First-principles data

formula, symmetry, system, theory, remark, result, experiment
Zr2SiGe, Pmn21, "(100) surface, 3.8 Å film", DFT (PBE), -, mean density of states in a window of roughly ±0.2 eV centred on EF 0.666 states/eV per atom, -
InGaPSb, P3m1, "Si-for-P substitution, at a (0001) biaxial strain of +2% (ordered structure's axes), site fraction 1/9", r2SCAN meta-GGA, -, mean density of states in a window of roughly ±0.4 eV centred on EF 0.141 states/eV per atom, -
Au3Mg2, P-3m1, -, PBEsol+D3(BJ), -, mean density of states in a window of roughly ±0.4 eV centred on EF 0.309 states/eV per atom, -
GePtS2Se2, -, two-dimensional crystal, HSE06 hybrid DFT, -, ionization energy 6.45 eV, -
SbVC2, R3m, "sheet, 2 layers", PBE+D3(BJ), -, mean nearest-neighbour distance 2.000 Å; vertical height h between the lowest and highest atoms 10.33 Å; mean interlayer distance 6.914 Å, -
Ca2Cu6P5, Fmmm, "Hf substituting for Ca, 1 in 4", r2SCAN meta-GGA, -, unit-cell parameter a 5.693 Å; unit-cell edge length b 5.628 Å; c-axis length 24.11 Å; average distance from the dopant site to its 16 nearest neighbors 3.080 Å; relative change in mean atomic volume -0.866 %, -
SnO2, P3221, "(0001) surface, 10.4 Å thick", r2SCAN+rVV10, -, theoretical bandgap 2.21 eV, bulk SnO2 (phase not stated): band gap = 3.6 eV (macroscopic bulk)
CuI, R3m, "Zn-for-Cu substitution (site 4 of 4), 25% Zn-doped", DFT (PBEsol), "doubtful: the moment doesn't fit the electron count, so bands are partly filled on this k-mesh", net spin magnetic moment per cell 0.755 μ_B; largest local magnetic moment (spin contribution) 0.201 μ_B, -
natisite-type Li2TiSiO5, -, "neutral Li on the Ti site, 36 atoms/cell", DFT (PBEsol), -, net spin magnetic moment per cell 2.965 μ_B; largest local magnetic moment (spin contribution) 0.976 μ_B, -
Sc5AlN6, P31m, -, DFT (PBEsol), doubtful: the cell and its end members may not have kept one structure, ΔE_mix vs. P63mc AlN and P63mc ScN 62.83 meV per atom, -
Zn3SSeTe, P3m1, -, DFT (PBE), -, bulk modulus K 55 GPa, -
TiSnS3Se, P3m1, "neutral Ti on the Sn site, 24-site supercell, all Δμ = 0 relative to the elemental phases", rev-vdW-DF2, doubtful: it includes the strain energy of another functional's geometry, E_form -2.88 eV, -